Calculated properties

When Co2 Yb1 (Fd$\bar{3}$m) (+1% biaxial strain in the (001) plane) is calculated with r²SCAN, the total magnetic moment per atom is 0.99 μ_B/atom.
When ordered GeSe$_{0.5}$Te$_{0.5}$ (Pmm2) is calculated with PBEsol, the lowest zone-center optical phonon frequency (negative if imaginary) is -77.53 1/cm.
We ran r²SCAN on Br4 Fr2 I1 Li3 (Cm) and found that its atomic volume is 34.0 Å³ per atom.
When Fe2 Pd7 (Fmmm) is calculated with HSE06, the density of states within about 0.4 eV of the Fermi energy is 0.351 states/eV per atom, the degree of spin polarisation around E$_F$ is -40.69 % and the maximum local spin moment is 3.818 Bohr magnetons.